Computed values

Within r2SCAN+U, Ca4FeO5 (C2/m) is found to have a hole effective mass at 5 degrees from the direction perpendicular to the ab plane of 20 m₀ and a hole mass along the b-axis of 31 m₀.
Within r2SCAN+U+rVV10, Co4(C2O4)(PO4)2·2H2O (P21/c) is found to have an effective mass of holes at 5° to the a-axis of 8.2 m₀, a hole mass along the b-axis of 9.0 m₀ and a hole effective mass at 5 degrees from the direction perpendicular to the ab plane of 27 m₀.
CdAsCl (P21/m) was studied in r2SCAN+rVV10, where its hole effective mass along a direction 27° from [10−1] equals 0.30 m₀, its hole effective mass along a direction 6° from [101] equals 1.1 m₀ and its hole mass along the b-axis equals 3.7 m₀.
Within r2SCAN+rVV10, sodium tellurate dihydrate (C2/c) is found to have a hole effective mass along a direction 3° from [10−1] of 17 m₀ and a hole mass along the b-axis of 37 m₀.
Within r2SCAN+rVV10, Na4SnSe4 (P-421c) is found to have a m* of holes parallel to the (001) plane of 0.97 m₀ and a m_h* (∥ c) of 1.5 m₀.
Within r2SCAN meta-GGA, LiRuF4 (P21/c) is found to have a m_h* (∥ c) of 11 m₀ and a hole mass along the b-axis of 12 m₀.
Within r2SCAN meta-GGA, LiSr3AuO6 (R-3c) is found to have a m* of holes parallel to the (001) plane of 3.1 m₀ and a m_h* (∥ c) of 2.9 m₀.
RbTiPo2 (C2/c) was studied in r2SCAN+rVV10, where its m_h* (∥ c) equals 2.4 m₀.
Cs2TlTaO4 (Imm2) was studied in r2SCAN meta-GGA, where its hole mass along the b-axis equals 1.4 m₀, its m_h* along a equals 2.2 m₀ and its m_h* (∥ c) equals 3.5 m₀.
CaHBr (P4/nmm) was studied in r2SCAN+rVV10, where its m* of holes parallel to the (001) plane equals 2.7 m₀ and its m_h* (∥ c) equals 0.47 m₀.
lanthanum oxyiodide (P4/nmm) was studied in r2SCAN+rVV10, where its m* of holes parallel to the (001) plane equals 0.96 m₀ and its m_h* (∥ c) equals 1.6 m₀.
thallium cadmium fluoride (R3c) was studied in r2SCAN meta-GGA, where its m* of holes parallel to the (001) plane equals 3.2 m₀ and its m_h* (∥ c) equals 2.3 m₀.
Within r2SCAN meta-GGA, Sr3AlHO4 (I4/mcm) is found to have a m* of holes parallel to the (001) plane of 2.6 m₀ and a m_h* (∥ c) of 2.1 m₀.
Within r2SCAN meta-GGA, LaSeS (P21/c) is found to have a m_h* (∥ c) of 0.11 m₀, a hole mass along the b-axis of 0.23 m₀ and a m_h* along a of 14 m₀.
Within r2SCAN+rVV10, CsGdTe4 (P4/nbm) is found to have a m* of holes parallel to the (001) plane of 0.32 m₀.
NaGaAs (C2/m) was studied in r2SCAN meta-GGA, where its hole effective mass at 21° from the c axis equals 0.29 m₀, its hole mass along the b-axis equals 0.69 m₀ and its hole effective mass along a direction 9° from [101] equals 1.7 m₀.
Within r2SCAN+U, ZnVP2O7 (P-1) is found to have a hole effective mass along a direction 19° from [110] of 21 m₀ and a m_h* (26° from a*) of 26 m₀.
NaTl2InBr6 (R-3) was studied in r2SCAN+rVV10, where its m* of holes parallel to the (001) plane equals 2.6 m₀ and its m_h* (∥ c) equals 2.8 m₀.
C5H2F4N2 (P21/c) was studied in r2SCAN+rVV10, where its hole mass along the b-axis equals 12 m₀ and its m_h* (∥ c) equals 14 m₀.
C8H6BrN3O2 (P-1) was studied in r2SCAN+rVV10, where its hole effective mass at 12° from the c axis equals 2.1 m₀, its m_h* (13° from a*) equals 2.5 m₀ and its m_h* (3° from b*) equals 21 m₀.
Ag3RuO4 (P-1) was studied in r2SCAN meta-GGA, where its hole effective mass along a direction 6° from [011] equals 13 m₀ and its m_h* (7° from a*) equals 44 m₀.
Within r2SCAN meta-GGA, SrYON (Pbcm) is found to have a m_h* (∥ c) of 0.22 m₀, a hole mass along the b-axis of 1.1 m₀ and a m_h* along a of 28 m₀.
Cm3SbO7 (Cmcm) was studied in r2SCAN meta-GGA, where its m_h* along a equals 5.5 m₀, its hole mass along the b-axis equals 10 m₀ and its m_h* (∥ c) equals 21 m₀.
NaTiCl2F2 (C2/c) was studied in r2SCAN+U, where its m_h* (∥ c) equals 2.9 m₀ and its hole mass along the b-axis equals 17 m₀.